When Cl substituting for Al in an off-center position in CuAl2 in I4/mcm, tetragonal is calculated with RPBE (remark: not checked against measurements), the formation energy relative to that of Cl's most stable site (extreme Cu-rich limit, where a native defect costs no energy) is 0.00 eV, the formation energy relative to that of Cl's most stable site (extreme Al-rich limit, where a native defect costs no energy) is 0.02 eV and the formation energy relative to that of Cl's most stable site (chemical potentials midway between their two extremes) is 0.00 eV.

When a two-atom system of uncharged Zn and W in free space (lowest state found, head-on (180° c.m. scattering), c.m. energies) is calculated with scalar-relativistic LDA (remark: not checked against measurements), the distance of closest approach (at 300 eV) is 0.870 Å, the distance of closest approach (at 1000 eV) is 0.654 Å and the distance of closest approach (at 3000 eV) is 0.480 Å.